r2SCANh gives C$_8$H$_6$N$_2$O$_2$S$_4$ (P-1) (6 GPa) a calculated band gap E$_g$ of 1.18 eV.
DFT-r2SCAN predicts that Au4 Ca2 Ga1 Ge3 (P-4m2) (8 GPa) has a calculated band gap E$_g$ of 0.00 eV.
DD-r2SCANH gives Ge1 Li2 Mg1 S4 (I-42m) a calculated band gap E$_g$ of 4.56 eV.
DFT-r2SCAN predicts that SrLaZn2Si2 (P-3m1) (+1.5% biaxial strain in the (0001) plane) has a calculated band gap E$_g$ of 0.00 eV.
DFT-HSE06 gives B1 C1 Ni2 (P2$_1$/m) a calculated band gap E$_g$ of 0.00 eV.
DFT-HSE06 predicts that Fe1 Ir1 N4 (P2$_1$2$_1$2) has a calculated band gap E$_g$ of 0.00 eV.
DSH predicts that Ca2 F2 Se1 (P-3m1) has a calculated band gap E$_g$ of 5.06 eV.
DFT-HSE06 predicts that Ba1 Nb1 O6 Pb1 Ti1 (I4/mmm) (3 GPa) has a calculated band gap E$_g$ of 0.00 eV.
r2SCAN+D3(BJ) gives B3 Ga1 N4 (Imm2) a calculated band gap E$_g$ of 1.93 eV.
evGW0@PBEsol gives B4 C1 Cl6 O1 (R3m) a calculated band gap E$_g$ of 7.32 eV.
HSE12s+SOC predicts that Nb5 W2 (R-3m) has a calculated band gap E$_g$ of 0.00 eV.
HISS+SOC gives ordered SnS$_{0.2}$Se$_{1.8}$ (P3m1) a calculated band gap E$_g$ of 1.41 eV.